[HSE06 on r²SCAN+rVV10 geometries] Gd-doped m-Hf0.5Zr0.5O2 (P21/c), 6.25 cat% Gd, with 1.56% compensating O vacancies, clamped to the polar phase's (001) plane at +2% biaxial strain, in its own lowest orientation, one quasi-random Hf15Zr15Gd2O63 cell (remark: not checked against measurements; 4f levels left out): energy of the highest filled state with respect to the polar Pca2_1 film's, with the anions as the alignment reference = 0.10 eV, CBO with respect to the polar Pca21 film, aligned at the anions = 0.53 eV
[rev-vdW-DF2] Q³ α-cristobalite SiO2(101) surface (4.9 SiOH nm⁻²), band of the rock of CH3 bonded to Al (mixed with the motion of the slab's own bonds; 2 modes per cell) at the reacting site after the step O-SiMe3* + AlMe2(OiPr) → O-AlMe(OiPr)* + SiMe4 (earlier: SiMe3(NMe2) binds at O-H and loses NMe2 as HNMe2), 1.6 nm² cell (remark: such values missed their lab check in r2SCAN+rVV10; the product may have lower forms; less sure, as it couples to atoms that were held): harmonic band position averaged over modes with intensities as weights = 640 cm^-1